Calculated properties

monoclinic NiSrSi2O6 (#15) by PBE+U → V/N 12 Å3/atom